Calculations on In_Zn in MgZnSe2 (P-4m2) (chemically ordered alloy) with r²SCAN+rVV10 (remark: this charge state isn't settled) yield a minimum In–Se interatomic distance in charge state 0 of 2.75 angstrom and a displacement of In from the lattice site in charge state 0 of 0.02 angstrom.